DFT results

Formula; Symmetry; System; Method; Remark; Result; lab value
Pd5AgSe; P4/mmm; -; WC+SOC; -; average DOS within approximately ±0.2 eV of the Fermi level 0.490 states/eV per atom; -
Nb6InSn; Pm-3; -; LDA; doubtful: it includes the strain energy of another functional's geometry; enthalpy of formation -0.1 eV per atom; -
RuAuCd2In2; P4/mmm; -; HSE06; -; volume 23 Å³/atom; -
Rh7Li; Fm-3m; -; HSE12s; -; "average DOS within approximately ±0.2 eV of the Fermi level 0.594 states/eV per atom; isotropic shear modulus μ (Hill approximation) 148.3 GPa; Hill Young's modulus EH 372.6 GPa; elastic stiffness coefficient c11 401.8 GPa; elastic stiffness coefficient c12 181.5 GPa; elastic stiffness coefficient c44 180.9 GPa"; -
Cs2CaCd2Te4; C2/m; -; LDA; -; harmonic mean of the directional hole effective masses 0.467 m₀; -
r-BN; R3m; at p = 6 GPa; r²SCAN+rVV10; -; "cell parameter a 2.488 Å; lattice constant c 8.885 Å; density ρ 2.595 g/cm3; nearest-neighbor distance averaged over all atoms 1.437 Å; shortest B–neighbor distance in the first coordination shell 1.437 Å; longest B bond length in the first coordination shell 1.437 Å"; "BN (r-BN, R3m) at ambient pressure: a = 2.504, c = 10 Å (298 K, X-ray structural analysis); BN (rhombohedral, R3m) at ambient pressure: density 2.25 g/cm³"
KAuTeSe2; C2/c; -; PBEsol; -; B0 21 GPa; -
ZnPtF6; R-3; on the lattice of NiPtF6; PBEsol; -; "nearest-neighbor distance averaged over all atoms 1.947 Å; avg. NN distance at the Zn site (6 neighbors) 2.012 Å"; -
Y4Co2InGa3; Cm; uniaxial [010] strain of +3%; r2SCAN; -; volume 21 Å³/atom; -
CsLiTeBr4Cl2; C2; at p = 4 GPa; PBEsol; -; volume 29 Å³/atom; -
Ca3TiAl2O9; P-3m1; -; r2SCAN; -; calculated electronic band gap 0.0 eV; -
ZrSn2O6; P-31m; -; r2SCAN; -; "elastic stiffness coefficient c33 236.6 GPa; elastic stiffness coefficient c44 133.8 GPa; isotropic Poisson ratio (VRH) 0.284; polycrystalline P-wave velocity 7.272 km s⁻¹; aggregate shear-wave velocity VS 3.992 km s⁻¹; Debye temperature from elastic constants 574.5 K"; -